Calculated properties

RPBE on r2SCAN+rVV10 geometries predicts that a shorted capacitor of polar (Pca21) HfO2 (001) between W(110) electrodes (8 cation planes thick, bcc W strained to fit the film, abrupt single-domain model, polarization counted from cubic fluorite, with 1/2 O added for each outermost cation at its top interface) (remark: not checked against measurements; such voltages were far off in lab checks, mostly with the wrong sign) has a top-minus-bottom electron barrier asymmetry at D = 0, expressed as a voltage of -0.01 V.